| crystal | case | method | remark | energy barrier from the adsorbed reactants to the transition state [eV] | energy of the transition state with respect to the infinitely separated reactants [eV] | activation energy of the reverse reaction [eV] |
|---|---|---|---|---|---|---|
| (101) surface of α-cristobalite SiO2 with a single-silanol density of 4.9 nm⁻² | etch step (*O)3SiF + H2O(g) → (*O)2SiF(OH) + *OH (H2O breaking the Si-O back bond; biaxially strained by -2%), 1.57 nm² supercell | HSE06-D3(BJ)//r²SCAN+rVV10 | r2SCAN+rVV10 missed its lab check on barriers; a higher saddle may lie on the way | 1.86 | 1.19 | 1.15 |